Computed values

gaseous Mg(OH)(hfac), name: (hexafluoroacetylacetonato)(hydroxo)magnesium; binary-encounter-Bethe (BEB) theory on Hartree-Fock orbitals with an ωB97M-V threshold (remark: not checked against measurements); Maxwellian-averaged ionization rate coefficient at an electron temperature of 2 eV: 1.5e-16 m³/s; Maxwellian-averaged ionization rate coefficient at an electron temperature of 3 eV: 1.5e-15 m³/s; Maxwellian-averaged ionization rate coefficient at an electron temperature of 5 eV: 1.2e-14 m³/s; Maxwellian-averaged ionization rate coefficient at an electron temperature of 10 eV: 8.1e-14 m³/s